DFT results

Pb4MnSe4Te (I-4) was studied in r2SCAN meta-GGA, where its hole conductivity effective mass (directional harmonic mean) equals 0.398 mₑ and its maximum local spin moment equals 4.431 μ_B.
Cu3Na3As2Se2S6 (P1) was studied in DFT (PBEsol) (remark: doubtful), where its hole conductivity effective mass (directional harmonic mean) equals 0.693 mₑ.
Al4Na4As3P (P1) was studied in r2SCAN meta-GGA, where its hole conductivity effective mass (directional harmonic mean) equals 0.630 mₑ.
Within GLLB-SC, CdSiN2 (I-42d) (under biaxial strain of -1.2% in the (001) plane) is found to have a hole conductivity effective mass (directional harmonic mean) of 1.106 mₑ.